DFT results

crystal & case & method & remark & solution energy (taking up rutile SnO2 and giving off monoclinic ZrO2) [eV per Sn] & absolute change on doping in the vacuum-level difference between the two faces [eV] \\
\hline
polar o-phase (Pca21) ZrO2 (100) film with 6 layers of metal ions and vacuum on both sides & c-polar, clean 1×2 slab cell, 1 Sn substituting Zr per 51 Å² cell, dopants mid-film & r²SCAN+rVV10 & not checked against measurements; the doped film is only metastable & 0.276 & 0.20 \\